| Crystal | Case | Theory | Remark | Result |
|---|---|---|---|---|
| amorphous SiO2 surface with 4.1 OH groups per nm² | band of the bend of CH bonded to two C and Hf (the 5th highest in wavenumber of 6 such; 2 modes per cell) at the reacting site after the step O-H* + O-Hf(C5H5)(NMe2)2* → (O)2Hf(C5H5)(NMe2)* + HNMe2 (earlier: HfCp(NMe2)3 binds at O-H and loses NMe2 as HNMe2), lateral cell size 1.5 nm² | PBEsol | such values missed their lab check in r2SCAN+rVV10; one small patch, and a learned potential made the glass; the product may have lower forms | harmonic vibrational frequency (intensity-weighted average) 891 cm-1 |
| Si(001)-(2×1) slab with the remaining surface sites passivated by hydrogen | band of the antisymmetric stretch of H bonded to B and Si (mixed with the symmetric stretch of H bonded to B and Si; one mode per cell) at the reacting site after the step B2H6(g) → BH3* + BH3(g) (at the two atoms of one dimer (bare Si and bare Si)), lateral cell size 2.4 nm² | r²SCAN+rVV10 | the product may have lower forms | harmonic wavenumber 1258 cm-1; harmonic wavenumber after deuteration (H → D) 893 cm-1 |